We ran LAK on r²SCAN geometries on 4H-SiC (P63mc) with Mn on 6.25% of the Si sites (3.0×10²¹ cm⁻³) (periodic array of neutral dopants, site beside 4 C (quasi-cubic), at the undoped r2SCAN lattice, site symmetry 3m, no spin-orbit coupling) (remark: not checked against measurements; another form is close in energy, and other methods may prefer it) and found that its calculated mean E − E_VBM of the third-lowest majority-spin impurity band in the gap is 2.07 eV, its calculated bottom of the third-lowest majority-spin impurity band in the gap (above the valence band edge) is 1.87 eV, its calculated top of the third-lowest majority-spin impurity band in the gap (above the valence band edge) is 2.32 eV, its occupancy of the third-lowest majority-spin impurity band within the band gap is 0.0 %, its share on Mn of the third-lowest majority-spin impurity band in the gap is 45 % and its share on Mn's neighbors of the third-lowest majority-spin impurity band in the gap is 37 %.
We ran ωB97M-V/SMD//B3LYP-D4 on the aqueous Ge–O cleavage reaction between F⁻ and Ge(OH)3-OSiH3 (a molecular model of the oxide of SiGe) (1 further explicit water, etchant at 1 mol/L, associative path) (remark: this method missed its lab check; the change with temperature is unreliable; with so few waters the barrier may be far off) and found that its Gibbs free energy barrier at 80 °C (largest rise from the reactants or any preceding minimum) is 62.3 kJ mol⁻¹ and its log10 of the reaction rate per bond in 1/s from the Eyring equation at 80 °C with 1 M etchant is 3.6.
When a free-standing (010) slab of polar orthorhombic (Pca21) HfO2 with 6 cation layers (polar axis c, with 2 HCl taken up on each face per 26 Å² cell) is calculated with PBEsol on r²SCAN+rVV10 geometries (remark: not checked against measurements; the bare film is only metastable), the adsorption energy per HCl relative to the bare film (negative if favorable) is -1.792 eV.
When a C atom (in a molecule with no bond to the surface; bonded to 2 H, N and C; one of 2 alike) of intact adsorbed SiMe3(NEt2) on hydroxylated α-Al2O3(0001), with 15.3 bridging OH per nm² (coverage 0.73 per nm²) is calculated with PBEsol ΔSCF on r²SCAN+rVV10 geometries (remark: its lab check passed, but had no case like this), the C 1s binding energy (referenced to the vacuum level of the adsorbate-free surface, calibrated to one measured line) is 290.02 eV.
When the band of the umbrella of CH3 bonded to C (mixed with the bend of CH bonded to two C and O; 5 modes per cell) at the reacting site after the step O-SiMe3* + [AlMe2(OiPr)]2 → O-Al2Me3(OiPr)2* + SiMe4 (earlier: SiMe3(NMe2) binds at O-H and loses NMe2 as HNMe2) on hydroxylated α-cristobalite SiO2(101) (single silanols, 4.9 OH/nm²) (1.6 nm² cell) is calculated with rev-vdW-DF2 (remark: such values missed their lab check in r2SCAN+rVV10; the product may have lower forms), the intensity-weighted band center in the harmonic approximation is 1360 1/cm.
We ran HSE on a regular Si-Si bond with added H and Cl near the interface of Si4O5N2 on Si(001) (1.0 Å into the Si from interface 1) (remark: one site in one model; shallow levels aren't counted; the defect moves or rebonds away from this site) and found that its charge state stable for all Fermi levels in the Si band gap is 0.00 e.
We ran HSE06 (partly with r²SCAN force constants) + T-matrix on interstitial B in wurtzite BeO (P63mc) (charge +3) (remark: not checked against measurements; the defect's scattering is probably a little low; a charged defect's resonance can depend on the cell's size) and found that its lowest resonant phonon-scattering frequency, sharp or broad, from the scattering phase shifts is 5.4 THz.
When Ga_Si at the vacancy-type Frank partial in cubic silicon (Si) (Fd-3m, No. 227) (Burgers vector 1/3⟨111⟩, line along ⟨110⟩, fault plane (111), core structure: 5/7 ring, with every atom fourfold, one defect per 15.4 Å of line) is calculated with r²SCAN (remark: this method missed its lab check), the dislocation binding energy of the defect with charge -1, positive if attractive is 0.48 eV.
When B_i at the Si core of the Lomer edge dislocation in cubic silicon carbide (SiC) (F-43m, No. 216) (Burgers vector 1/2⟨110⟩, line along ⟨110⟩, glide plane (001), core structure: 5/7 ring, one defect per 12.3 Å of line) is calculated with r²SCAN (remark: not checked against measurements; the crystal between the cell's cores is strongly sheared), the ε(+1/0) − E_VBM,bulk at the core is 1.41 eV, the +3/+2 charge-state transition energy in the bulk crystal, away from the dislocation, referenced to the bulk valence band edge is 0.91 eV and the +2/+1 charge-state transition energy in the bulk crystal, away from the dislocation, referenced to the bulk valence band edge is 1.19 eV.
We ran r²SCAN on interstitial H near the interface of SiO2 on relaxed Si0.25Ge0.75(001) (5.7 Å into the amorphous SiO2 from interface 2, bonded to 1 O at charge +1, bonded to 1 Si at charge -1, Fermi level at the VBM of Si0.25Ge0.75, against H2 molecules) (remark: one site in one model; not checked against measurements) and found that its formation energy of the defect with charge q = +1 is 1.82 eV and its formation energy of the defect with charge q = 0 is 2.32 eV.
We ran r²SCAN on an O atom (bonded to 1 In, 1 Ga and 1 Zn; 2.48 Å from the defect) at an O vacancy holding one H (charge -1; as H on metal; the missing O was bonded to 3 In and 1 Ga; nearest metals In at 1.8 Å, Ga at 1.9 Å, In at 2.4 Å, In at 2.8 Å and In at 3.4 Å) in a-InGaZnO (In:Ga:Zn = 10:1:1) (remark: such values missed their lab check; a learned potential made the glass; it may ionize in a larger cell; metals trap two of the electrons, and in HSE06 such forms are almost never as stable as charge +1) and found that its oxygen-17 quadrupolar coupling C_Q is 4.03 MHz and its quadrupolar asymmetry is 0.69.
We ran r²SCAN+rVV10//rev-vdW-DF2 on the reaction CH4* → CH3* + H* on Si-terminated IrSi(011) (axes b < a < c) precovered with 8.9 CH3 per nm² (1.57 nm² cell) (remark: the same calculation in rev-vdW-DF2 missed its lab check on clean surfaces' barriers; the layer has a lower arrangement that the search missed; counts from the reactant's rearranged layer; the top may be too high, as its layer is in a higher form than the reactant's) and found that its activation energy of the reverse reaction from the separately adsorbed products is 1.61 eV, its TS energy vs. gas-phase reactant is 1.74 eV and its change in transition-state energy from the clean surface, with both energies relative to the gas is 0.99 eV.
We ran GGA-PBEsol on a single Si adatom on monolayer WS2 (remark: the same calculation in r2SCAN+rVV10 missed its lab check on barriers; the search for paths was incomplete; a saddle lies slightly off the traced path; assumes that the spin changes freely along the path) and found that its lowest hopping diffusion barrier is 0.217 eV.
When C on O's site next to Cl on O's site in β-Ga2O3 (C2/m) (charge 0, spin 1/2, on the O site with 3 Ga at a mean 1.91 Å and the O site with 4 Ga at a mean 2.01 Å, about Cs symmetry, nucleus: Ga with 5 O at 1.91 to 2.09 Å and 1 C at 2.19 Å, 2.19 Å from the atom with the most spin) is calculated with r²SCAN on HSE06 geometries (remark: this charge is never the stable one), the nuclear quadrupole coupling constant (NQCC) of gallium-69 is 10.5 MHz and the Voronoi spin population of the atom is 0.082 electrons.
We ran CCSD(T)//ωB97X-D3(BJ) on the gas-phase electron-impact dissociative ionization TaCl5(AsH3) + e⁻ → AsH3⁺ + TaCl5 + 2e⁻ (remark: not checked against measurements) and found that its thermochemical onset at 0 K is 10.18 eV.
We ran rev-vdW-DF2 on the reaction Co(iPr-amd)2(g) + 12 HCOOH(g) → Co(s) + 4 HCN(g) + 24 CO(g) + 27 H2(g) (iPr-amd: N,N'-diisopropylacetamidinate) (remark: this method missed its lab check, putting depositions too far uphill) and found that its ΔE_el for the reaction is 40.01 eV, its Gibbs free energy of reaction at 200 °C and 1 bar partial pressure of each gas is 5.07 eV, its Gibbs free energy of reaction at 300 °C and 1 bar partial pressure of each gas is -0.74 eV and its Gibbs free energy of reaction at 400 °C and 1 bar partial pressure of each gas is -6.59 eV.